InAs(110) deposited on Ta3N5(001) was studied in r2SCAN+rVV10 with HSE06 band edges, where its valence band discontinuity ΔE_v (positive if higher in InAs) equals 0.86 eV and its conduction band discontinuity ΔE_c (positive if higher in InAs) equals -1.08 eV.
Within r2SCAN+rVV10 with HSE06 band edges, F-43m NbRuSb(110) on F-43m TiNiSn(110) is found to have a valence band discontinuity ΔE_v (positive if higher in NbRuSb) of 0.06 eV and a conduction band discontinuity ΔE_c (positive if higher in NbRuSb) of 0.46 eV.
ZnSnP2(100) deposited on cubic PbTiO3(100) was studied in r2SCAN+rVV10 with HSE06 band edges, where its valence band discontinuity ΔE_v (positive if higher in ZnSnP2) equals 0.05 eV and its conduction band discontinuity ΔE_c (positive if higher in ZnSnP2) equals -0.94 eV.
Within r2SCAN+rVV10 with HSE06 band edges, ZnAl2O4(110) deposited on cubic GaN(110) is found to have a valence band discontinuity ΔE_v (positive if higher in ZnAl2O4) of -1.51 eV and a conduction band discontinuity ΔE_c (positive if higher in ZnAl2O4) of 1.52 eV.